DFT results

Al$_2$Ga$_4$P$_3$As$_3$ in #8, +2% [010] uniaxial strain
functional: GGA-PBE
hole mass (harmonic mean over directions): 0.196 m_e
energy relative to the unstrained cell: 3.032 meV/atom
uniaxial stress, positive in tension: 2.232 GPa

Ta$_2$O$_5$ in #59, -0.5% [001] uniaxial strain
functional: GGA-PBEsol
hole mass (harmonic mean over directions): 2.147 m_e

Ag$_6$AsPS$_6$ in #146
functional: r²SCAN
hole mass (harmonic mean over directions): 0.568 m_e

Cd$_3$Mg$_3$S$_4$Se$_2$ in #8, +2.25% shear, axes [010] and [001]
functional: AM05
hole mass (harmonic mean over directions): 0.498 m_e

ZnMg$_6$O$_7$ in #166, -1.5% isotropic strain within the (10-10) plane
functional: GGA-PBEsol
hole mass (harmonic mean over directions): 1.661 m_e
energy relative to the unstrained cell: 5.279 meV/atom
mean in-plane stress, positive in tension: -5.930 GPa

Ti$_2$SnPbO$_6$ in #123
functional: GGA-PBE
hole mass (harmonic mean over directions): 0.397 m_e

cubic TiPbO$_3$ in #221
functional: r²SCAN
hole mass (harmonic mean over directions): 0.447 m_e

ZnSiO$_3$ in #155, +3.6% [0001] uniaxial strain, lateral dimensions fixed
functional: GGA-PBE
remark: doubtful
hole mass (harmonic mean over directions): 1.354 m_e

Al$_4$Sb$_3$Bi in #25
functional: GGA-PBEsol
hole mass (harmonic mean over directions): 0.130 m_e

HfGeTiSiO$_8$ in #119, at a pressure of 10 GPa
functional: GGA-PBEsol
hole mass (harmonic mean over directions): 6.318 m_e

Ti$_2$PbSrO$_6$ in #123
functional: GGA-PBEsol
remark: doubtful
hole mass (harmonic mean over directions): 1.401 m_e

ZrSrBaGeO$_6$ in #216
functional: r²SCAN
remark: doubtful
hole mass (harmonic mean over directions): 1.205 m_e

PtO2, sheet
functional: GGA-PBEsol
hole mass (harmonic mean over directions): 2.451 m_e

H2Hg2SiO5 in Imm2
functional: GGA-PBEsol
hole mass (harmonic mean over directions): 2.068 m_e

SnGeSeTe in #160, +1.12% shear, axes [0001] and [1-100]
functional: r²SCAN
remark: doubtful
hole mass (harmonic mean over directions): 0.114 m_e

Ga$_2$PAs in #115, +0.5% isotropic strain within the (100) plane
functional: PW91
hole mass (harmonic mean over directions): 0.102 m_e
energy relative to the unstrained cell: 0.693 meV/atom
mean in-plane stress, positive in tension: 0.802 GPa